First-principles data

Q: What does DFT (LDA) give for RP-phase Sr5Ti4O13 ((001) film at +3% biaxial strain, space group Cmc21, the ideal Ruddlesden-Popper cell's axes a ≤ b) (remark: the same calculation in r2SCAN+rVV10 missed its lab check; the cell is polar, so this may be a frozen ferroelectric's response; r2SCAN+rVV10 missed a lab check of how strain shifts anatase's soft mode)?
A: The soft phonon frequency for polarization along a is 144 cm⁻¹, the soft-mode frequency along the b axis is 144 cm⁻¹, the frequency of the c-polarised soft phonon is 170 cm⁻¹, the soft-mode share of the a-axis lattice permittivity is 0.17, the soft-mode share of the b-axis lattice permittivity is 0.17 and the soft-mode fraction of the ionic dielectric constant along c is 0.10.

Q: What does DFT-PBEsol give for rutile TiO2 with 1 Ga for Ti and 1 Ta for Ti in 16 formula units (lowest arrangement found, stress-free, space group Fmmm, the ideal rutile cell's axes a ≤ b) (remark: the same calculation in r2SCAN+rVV10 missed its lab check; its symmetry isn't settled; undoped rutile TiO2 comes out much too soft)?
A: The soft phonon frequency for polarization along a is -10 cm⁻¹, the soft-mode frequency along the b axis is -10 cm⁻¹, the frequency of the c-polarised soft phonon is 25 cm⁻¹, the soft-mode share of the a-axis lattice permittivity is 0.91, the soft-mode share of the b-axis lattice permittivity is 0.91 and the soft-mode fraction of the ionic dielectric constant along c is 0.86.